Calculated properties

Calculations on CH₈N₄O₄Te (P1̄, #2) ((100) biaxial strain, ε∥ = +2%, ε⊥ = 0) with SevenNet-0+D3(BJ) (machine-learned potential) yield an energy relative to the unstrained cell of 1.073 meV/atom and a mean in-plane stress, positive in tension of 0.858 GPa.
With MACE-MPA-0 (machine-learned potential), we obtain for TaNbCo₃Al₃ (P4mm, #99) ((001) biaxial strain, ε = +1%) an energy relative to the unstrained cell of 1.350 meV/atom and a mean in-plane stress, positive in tension of 1.532 GPa.
With PET-MAD-S 1.6 (machine-learned potential), we obtain for foordite (SnNb₂O₆) ((001) biaxial strain, ε = +3%) an energy relative to the unstrained cell of 14.30 meV/atom and a mean in-plane stress, positive in tension of 5.687 GPa.
With SevenNet-l3i5 (machine-learned potential), we obtain for RhCo₄Ga₅ (P4/mmm, #123) (uniaxial strain ∥ [001]: +1%) an energy relative to the unstrained cell of 0.290 meV/atom and a uniaxial stress, positive in tension of 0.737 GPa.
Calculations on CoAl6Ge2 (P-6) (-3% uniaxial strain along [11-20]) with MACE-MPA-0 (machine-learned potential) yield an energy relative to the unstrained cell of -0.920 meV/atom and a uniaxial stress, positive in tension of 0.308 GPa.
With SevenNet-0+D3(BJ) (machine-learned potential), we obtain for K2S3 (Cmc21) (+0.8% uniaxial strain along [100]) an energy relative to the unstrained cell of 0.084 meV/atom and a uniaxial stress, positive in tension of 0.129 GPa.
With GGA-PBEsol, we obtain for Cu₂NbVO₆ (R3, #146) (uniaxial strain ∥ [0001]: -1.5%) an energy relative to the unstrained cell of 1.263 meV/atom and a uniaxial stress, positive in tension of -2.109 GPa.
Calculations on Rb₂Cu₂TiS₄ (P4₂/mcm, #132) ((001) biaxial strain, ε∥ = +1%, ε⊥ = 0) with PET-OMat-S (machine-learned potential) yield an energy relative to the unstrained cell of 1.299 meV/atom and a mean in-plane stress, positive in tension of 0.862 GPa.
With PET-MAD-S 1.6 (machine-learned potential), we obtain for hexagonal WC ((112̄0) biaxial strain, ε = -1.5%) an energy relative to the unstrained cell of 11.70 meV/atom and a mean in-plane stress, positive in tension of -12.01 GPa.
Calculations on ScNi₅ (P6/mmm, #191) ([11̄00], [112̄0] shear strain component = +2.25%) with CHGNet 0.3.0 (machine-learned potential) yield an energy relative to the unstrained cell of 0.861 meV/atom and a shear stress of 1.008 GPa.
Calculations on CdZn₂O₃ (P3m1, #156) ((101̄0) biaxial strain, ε = +0.75%) with MACE-MPA-0 (machine-learned potential) yield an energy relative to the unstrained cell of 0.773 meV/atom and a mean in-plane stress, positive in tension of 1.198 GPa.
With MEAM (force field), we obtain for Cr₈Co (I4/mmm, #139) (+2.4% strain along the [100] axis, no transverse cell relaxation) an energy relative to the unstrained cell of 5.775 meV/atom and a uniaxial stress, positive in tension of 6.314 GPa.